Computed values

According to r2SCAN meta-GGA, PtZn2Ga8 [C2/m] has an energy width ΔE of the hyperbolic window of 0.00 eV and a mean imaginary part of the interband dielectric function from 800 to 2500 nm of 60.
At the r2SCAN meta-GGA level, the La-Au-Zn compound LaAuZn<sub>2</sub> [Cmcm, orthorhombic] shows an energy width ΔE of the hyperbolic window of 0.00 eV and a mean imaginary part of the interband dielectric function from 800 to 2500 nm of 40.
At the r2SCAN meta-GGA level, the Sc-Pt-Zn compound Sc<sub>2</sub>PtZn<sub>2</sub> [Cmmm, orthorhombic] shows an energy width ΔE of the hyperbolic window of 0.00 eV and a mean imaginary part of the interband dielectric function from 800 to 2500 nm of 30.
At the r2SCAN meta-GGA level, BaPd4Al8 [I4/mmm] shows an energy width ΔE of the hyperbolic window of 0.00 eV and a mean imaginary part of the interband dielectric function from 800 to 2500 nm of 36.
According to r2SCAN meta-GGA, the Ca-Pd-Zn-Ga compound CaPd<sub>4</sub>Zn<sub>2</sub>Ga [R-3m, rhombohedral] has an energy width ΔE of the hyperbolic window of 0.00 eV and a mean imaginary part of the interband dielectric function from 800 to 2500 nm of 26.
At the r2SCAN meta-GGA level, strontium rhodium vanadium oxide (SrRhV<sub>2</sub>O<sub>8</sub>) [P-3m1, trigonal] shows an energy width ΔE of the hyperbolic window of 0.31 eV and a mean imaginary part of the interband dielectric function from 800 to 2500 nm of 1.6.
At the r2SCAN meta-GGA level, yttrium nickel gold germanide (Y<sub>2</sub>Ni<sub>3</sub>AuGe<sub>4</sub>) [P-4m2, tetragonal] shows an energy width ΔE of the hyperbolic window of 0.00 eV and a mean imaginary part of the interband dielectric function from 800 to 2500 nm of 26.
According to r2SCAN meta-GGA, Sr2Pd4CuAs3 [P-4m2] has an energy width ΔE of the hyperbolic window of 0.00 eV and a mean imaginary part of the interband dielectric function from 800 to 2500 nm of 22.